Calculated properties

Task: estimate the N12-SX result for SO2 [No. 1] (at 2 GPa).
Answer: theoretical E_gap 4.12 eV

Q: What does HSE06 give for Hf5Hg [No. 123]?
A: The theoretical E_gap is 0.00 eV.

Q: What does HSE06 give for Sr2AuAs [Fm-3m]?
A: The theoretical E_gap is 0.80 eV.

Task: estimate the HSE06 result for Zr3Ga [No. 221] (on the lattice of Zr3Sn).
Answer: theoretical E_gap 0.00 eV